DFT results

According to DFT-LDA, Ga2Mn2Se5 in No. 164 (remark: not the ground state) has a bulk modulus K of 44 GPa.
According to DFT (PBEsol), LuLaSi2 in No. 38 has a bulk modulus K of 84 GPa.
According to DFT (PBEsol), Ba2AgLiTe2F2 in No. 115 (constrained to the LiAgPb2Te2F2 lattice) has a bulk modulus K of 71 GPa.
At the PET-OMAD-S (machine-learned potential) level, Cu3PSe4 in No. 121 shows a bulk modulus K of 74 GPa.
According to r2SCAN meta-GGA, Ta4V5 in I4/mmm (on the lattice of Ta4Nb5) has a bulk modulus K of 103 GPa.
According to PET-MAD-S 1.6 (machine-learned potential), PdCa2H4 in No. 139 has a bulk modulus K of 47 GPa.
In the lab, TaN (phase not stated) shows a bulk modulus of 288 GPa. At the r2SCAN meta-GGA level, delta-TaN shows a bulk modulus K of 353 GPa.
According to PET-OMat-S (machine-learned potential), Co2NbB4 in No. 71 has a bulk modulus K of 285 GPa.
According to PET-OMat-S (machine-learned potential), TiFeB2 in P21/c has a bulk modulus K of 208 GPa.
According to MACE-MPA-0 (machine-learned potential), AlGa2Mn5 in No. 139 (remark: not the ground state) has a bulk modulus K of 124 GPa.
According to DFT (PBEsol), LiIrSn2O6 in R3 has a bulk modulus K of 127 GPa.
At the r2SCAN meta-GGA level, Mn7Ge in No. 225 shows a bulk modulus K of 41 GPa.
At the PET-MAD-S 1.6+D3(BJ) (machine-learned potential) level, IrSF in No. 156 shows a bulk modulus K of 52 GPa.
At the DFT (PBEsol) level, PdGe2 in No. 64 (constrained to the CoGe2 lattice) shows a bulk modulus K of 290 GPa.
At the DFT (PBEsol) level, BeCaPH in No. 156 shows a bulk modulus K of 75 GPa.
According to DFT (PBEsol), CoCa3C4 in No. 12 has a bulk modulus K of 76 GPa.